DFT results

r²SCAN run on K₃RbLi₂Bi₂ (Pm, #6) finished: formation energy per atom = -0.55 eV per atom
SevenNet-l3i5+D3(BJ) (machine-learned potential) run on Rb2NaAuO (P4/mmm) finished: formation energy per atom = -0.76 eV per atom
LDA run on RbLi₂Sb (R3m, #160) (remark: doubtful: it includes the strain energy of another functional's geometry) finished: formation energy per atom = -0.57 eV per atom
PET-OMat-S (machine-learned potential) run on Cu₇Si (Fm-3m, #225) finished: formation energy per atom = -0.04 eV per atom
LDA run on BaSrMg₂SeS₃ (Pmm2, #25) finished: formation energy per atom = -1.82 eV per atom
SOGGA run on ZnP2 (P-3m1) (remark: doubtful: it includes the strain energy of another functional's geometry) finished: formation energy per atom = 0.05 eV per atom; vs observed: ZnP2 (phase not stated): formation enthalpy -24.3 kcal/mol (298 K)
PET-OMat-S (machine-learned potential) run on Au₁₀CoNi (I4/mmm, #139) (remark: not the ground state) finished: formation energy per atom = 0.06 eV per atom
HSE run on MgZn2Sn2Se5 (R3m) finished: formation energy per atom = -0.61 eV per atom
LDA run on Ba₂WAlO₆ (Fm-3m, #225) finished: formation energy per atom = -3.23 eV per atom
SCAN run on TiHfCAs (P-6m2) finished: formation energy per atom = -1.03 eV per atom
r²SCAN run on TaNbV2O10 (Amm2) finished: formation energy per atom = -2.63 eV per atom
PET-OMAD-S (machine-learned potential) run on MgYAuAg (F-43m) finished: formation energy per atom = -0.57 eV per atom